DFT-r2SCAN predicts that Mo(Ca) Σ3 (111)/[1-10] symmetric tilt grain boundary, bcc Mo host with Ca at the boundary (area per solute atom of 0.69 nm²) (remark: not checked against measurements) has a segregation energy to the free surface, referenced to a substitutional solute in bulk Mo, most favourable site on either fracture surface (negative favours segregation) of -4.53 eV.